Computed values

compound & symmetry & case & functional & remark & defect formation energy [eV] \\
\hline
Sc₂Ti₂BiSb & I4mm & neutral Sc-on-Bi antisite defect, 30-atom cell, from the pure elements & PBEsol & - & 2.91 \\
Bi₃PS₃ & P2₁/m & neutral Bi monovacancy (next to 3 P and 3 S), 28-atom cell, from the pure elements & LDA & doubtful: it includes the strain energy of another functional's geometry & 3.55 \\
BaSe2O5 & C2/c & neutral Cu interstitial, 32-atom cell, from the pure elements & HSE06+D3(BJ) & doubtful: it includes the strain energy of another functional's geometry & 1.47 \\
GeSi₂ & Amm2 & neutral Si monovacancy (site 4 of 4), 36-atom cell, Ge-rich & vdW-DF-C09 & doubtful: it includes the strain energy of another functional's geometry & 2.87 \\
Sc₃Cu₆Ga₅ & C2/m & neutral Sc monovacancy (12-fold site), 28-atom cell, from the pure elements & r2SCAN & - & 2.90 \\
TiSiO4 & P63mc & neutral Ti vacancy, 36-atom cell, from the pure elements & r2SCAN & - & 17.76 \\
GaF₃ & Cmcm & neutral F monovacancy (site 2 of 4), 24-atom cell, Ga-rich & OFR2 & doubtful: it includes the strain energy of another functional's geometry & 1.91 \\
Sc₂IrBiO₈ & Cmmm & neutral Ir-on-Sc antisite defect, 24-atom cell, from the pure elements & HSE06 & not the ground state; doubtful: it includes the strain energy of another functional's geometry & 8.03 \\
La₁₀In₃Sb₃ & P6̄2m & neutral In-on-La antisite defect (14-fold site), 32-atom cell, from the pure elements & PET-OMat-S (machine-learned potential) & - & 0.49 \\
CaIn₂Bi & P4/mmm & neutral In-on-Bi antisite defect, 32-atom cell, from the pure elements & vdW-DF3-opt2 & doubtful: it includes the strain energy of another functional's geometry & 0.42 \\
MnAu₂ & Pnma & neutral Mn monovacancy, 24-atom cell, Au-rich & PBEsol & - & 0.55 \\
CsCdZn₃As₃ & Pmm2 & neutral native Zn interstitial, 32-atom cell, from the pure elements & PET-OMat-S (machine-learned potential) & - & 1.52 \\
Y5Pd2Ag & Fmmm & neutral Ag vacancy, 32-atom cell, from the pure elements & optB88-vdW & doubtful: it includes the strain energy of another functional's geometry & 1.71 \\
MoReS₂Te₂ & Imm2 & neutral Mo monovacancy, 24-atom cell, from the pure elements & r2SCAN & - & 2.87 \\
Ir₄Cu₃O₁₂ & Im3̄ & neutral native Ir interstitial, 38-atom cell, from the pure elements & PBEsol & - & 3.49 \\
FeCoSn₄ & I422 & neutral Co monovacancy, 24-atom cell, from the pure elements & MACE-MPA-0 (machine-learned potential) & - & 0.46 \\
Ba₃Mg₄Zn₄ & I4̄2m & neutral Zn monovacancy, 33-atom cell, from the pure elements & r2SCAN+SOC & doubtful: it includes the strain energy of another functional's geometry & 0.41 \\
Zn₄HfSnO₈ & P2/m & neutral native O interstitial, 28-atom cell, from the pure elements & MS-PBEl & doubtful: it includes the strain energy of another functional's geometry & 1.52 \\
BaYPt₂P₂ & P3̄m1 & neutral native P interstitial, 24-atom cell, from the pure elements & AM05 & doubtful: it includes the strain energy of another functional's geometry & 1.28 \\
MgHf₂Pd₉ & P4/mmm & neutral Mg-on-Hf antisite defect, 24-atom cell, from the pure elements & r2SCAN+SOC & doubtful: it includes the strain energy of another functional's geometry & 1.89 \\
Ga₈Te₃Se₄S & Pm & neutral S-on-Te antisite defect (site 2 of 3), 32-atom cell, from the pure elements & PET-OMAD-S+D3(BJ) (machine-learned potential) & - & -0.88 \\
Pd₃Tl₂Se₂ & R3̄m & neutral Tl monovacancy (8-fold site), 28-atom cell, from the pure elements & PBEsol & - & 1.47 \\
ZnSnSiO5 & Amm2 & neutral Zn vacancy (2-fold site), 48-atom cell, from the pure elements & MACE-MPA-0 (machine-learned potential) & - & 3.35 \\
filled skutterudite ThRu₄P₁₂ & - & neutral P-on-Ru antisite defect, 34-atom cell, from the pure elements & PET-MAD-S 1.6+D3(BJ) (machine-learned potential) & - & 3.45 \\